[HSE06 at r²SCAN's lattice] alpha-GaN, pair made of a hydrogen interstitial defect and a boron atom occupying a gallium lattice site, charge +1, Cs symmetry: bond length r(H–N) in the defect centre = 1.009 Å, H···N distance from the defect H atom to the nearest acceptor it points toward = 2.385 Å, average distance between the defect B atom and 3 neighboring N atoms = 1.524 Å
[RPBE at r²SCAN's lattice] β-Si3N4 [P63/m], interstitial H, charge +1, C3 symmetry: bond length r(H–N) in the defect centre = 1.088 Å, H···N distance from the defect H atom to the nearest acceptor it points toward = 1.614 Å